single oxygen vacancy near the interface between (100)-oriented orthorhombic Hf0.5Zr0.5O2 and the amorphous Al2O3 beneath it, 2.1 Å from interface 1 on the o-Hf0.5Zr0.5O2 side, site with 2 Hf and 1 Zr neighbours
functional: HSE06 hybrid DFT
remark: one site in one model; a metastable level; this method missed its lab check
vertical charge transition level (-1 → 0, at the charge--1 geometry) above the valence band edge of orthorhombic Hf0.5Zr0.5O2: 4.34 eV
E_relax after vertical transition (-1 → 0): 1.17 eV
ΔQ (0/-1): 4.2 amu^½ Å